At the DFT-PBEsol level, CsIF6 (R-3) shows an electron effective mass m* of 2.51 m_e.
According to DFT-PBEsol, TaMnPt2 (I4/mmm) has a cell length a of 3.859 Å and a c-axis lattice parameter of 7.898 Å.
According to DFT-PBEsol, In_{Ga} (next to 2 Ga and 1 Zn) in Y3Zn2Ga4 (C2/m) (1 in 12) has a ΔE_sub of 0.55 eV.
At the DFT-PBEsol level, TiNiAg (I4mm) shows a D(E) averaged from about 0.2 eV below to about 0.2 eV above E_F of 0.440 states/eV per atom, a Fermi-surface average of v_F of 3.734 10⁵ m/s, a G_VRH of 58.39 GPa, a Young's modulus E in the Hill approximation of 155.8 GPa, an elastic constant C11 of 202.2 GPa and an elastic constant C12 of 164.7 GPa.
According to r2SCAN+rVV10, Cl_{F} (next to 6 F and 3 La) in tysonite LaF3 (P-3c1) (1 in 54) has a ΔE_sub of 3.04 eV.
According to PET-MAD-S 1.6 (machine-learned potential), the (010) facet of Pb3S2Se (P21/m) (4.2 Å film) has a surface energy of 0.22 J/m².
According to BLYP, Ru2O5 (C2/c) has a D(E) averaged from about 0.4 eV below to about 0.4 eV above E_F of 0.632 states/eV per atom.
According to DFT-r2SCAN, Ag_{Sn}^0 (site 1 of 3) in Sr2Ir3AgSn4 (P-4m2) (30-atom cell) has a D(E) averaged from about 0.4 eV below to about 0.4 eV above E_F of 0.569 states/eV per atom.
According to WC, the (10-10) facet of BaSr (P-3m1) (11.0 Å film) has a vacuum work function of 2.39 eV.
At the SevenNet-0+D3(BJ) (machine-learned potential) level, the (010) facet of monoclinic Ba2BiSbO6 (6.0 Å film) shows a surface energy of 0.95 J/m².
According to SCAN+rVV10, a neutral Mg vacancy in Rb2MgCl2Br2 (I4/mmm) (35-atom cell) has a calculated largest spacing between adjacent energy levels near the Fermi level of 5.082 eV and a calculated E_LUMO − E_HOMO of 0.000 eV.
According to r2SCAN+rVV10, the (110) facet of NbCoCuIn (F-43m) (10.8 Å film) has a calculated E_g of 0.00 eV.